{"compound": "yttrium dialuminide", "space_group": "#141", "method": "mBEEF", "density of electronic states g(E) within roughly 0.4 eV on either side of the Fermi level [states/eV per atom]": 0.478}
{"compound": "HfTaSnS6", "space_group": "#156", "system": "fluorine substitutional on sulfur (F_S) (site 3 of 6), 1 in 24", "method": "r²SCAN+D3(BJ)", "density of electronic states g(E) within roughly 0.4 eV on either side of the Fermi level [states/eV per atom]": 0.310}
{"compound": "Ca4Bi2Sb", "space_group": "#122", "method": "DFT (r2SCAN)", "density of electronic states g(E) within roughly 0.4 eV on either side of the Fermi level [states/eV per atom]": 0.582}
{"compound": "Pd3In7", "space_group": "#229", "system": "sodium substitutional on indium (Na_In) (7-fold site), 1 in 28", "method": "SOGGA", "remark": "doubtful", "density of electronic states g(E) within roughly 0.4 eV on either side of the Fermi level [states/eV per atom]": 0.275}
{"compound": "TiSn3S4Te4", "space_group": "#12", "method": "HISS", "density of electronic states g(E) within roughly 0.4 eV on either side of the Fermi level [states/eV per atom]": 0.184}
{"compound": "YPt4Ga2Al", "space_group": "#166", "method": "rMS-RPBEl", "density of electronic states g(E) within roughly 0.4 eV on either side of the Fermi level [states/eV per atom]": 0.273}
{"compound": "CaCoGa4", "space_group": "#11", "system": "neutral calcium interstitial (Ca_i), 24-atom cell", "method": "HISS", "density of electronic states g(E) within roughly 0.4 eV on either side of the Fermi level [states/eV per atom]": 0.281}
{"compound": "Cd4SnSe5", "space_group": "#12", "system": "bismuth substitutional on cadmium (Bi_Cd) (site 1 of 2), 1 in 12", "method": "DFT (PBEsol)", "density of electronic states g(E) within roughly 0.4 eV on either side of the Fermi level [states/eV per atom]": 0.103}
{"compound": "V2Mn3Ru3", "space_group": "#160", "system": "cobalt substitutional on ruthenium (Co_Ru) (site 2 of 3), 1 in 12", "method": "DFT (PBEsol)", "remark": "doubtful", "density of electronic states g(E) within roughly 0.4 eV on either side of the Fermi level [states/eV per atom]": 0.872, "spin polarization near the Fermi level [%]": 51.72, "cell spin magnetic moment [μ_B]": 27.48, "max. atomic spin moment ms [μ_B]": 2.986}
{"compound": "WP2", "space_group": "Cmc21", "system": "C substituting for P (5-fold site), 12.5% C", "method": "r²SCAN+SOC", "density of electronic states g(E) within roughly 0.4 eV on either side of the Fermi level [states/eV per atom]": 0.233}
{"compound": "ordered SrZn2Ge0.5Si1.5", "space_group": "#115", "system": "neutral silicon antisite on the zinc site (Si_Zn) (site 3 of 3), 30-atom cell", "method": "BEEF-vdW", "density of electronic states g(E) within roughly 0.4 eV on either side of the Fermi level [states/eV per atom]": 0.210}
{"compound": "Y2Pt2Bi", "space_group": "P4/mbm", "system": "Hf substituting for Y, 1 in 12", "method": "SOGGA", "remark": "doubtful", "density of electronic states g(E) within roughly 0.4 eV on either side of the Fermi level [states/eV per atom]": 0.418}
{"compound": "dimagnesium silicide", "space_group": "#189", "method": "DFT (PBEsol)", "density of electronic states g(E) within roughly 0.4 eV on either side of the Fermi level [states/eV per atom]": 0.250}
{"compound": "Mo5Ru8Co", "space_group": "#8", "method": "HSE12s", "density of electronic states g(E) within roughly 0.4 eV on either side of the Fermi level [states/eV per atom]": 0.765}
{"compound": "Cu11Sb3", "space_group": "#6", "system": "neutral antimony vacancy (V_Sb) (site 1 of 3), 28-atom cell", "method": "DFT (PBEsol)", "density of electronic states g(E) within roughly 0.4 eV on either side of the Fermi level [states/eV per atom]": 0.288}
{"compound": "RhSn2", "space_group": "#140", "system": "scandium substitutional on tin (Sc_Sn), 1 in 16", "method": "DFT-LDA", "density of electronic states g(E) within roughly 0.4 eV on either side of the Fermi level [states/eV per atom]": 0.409}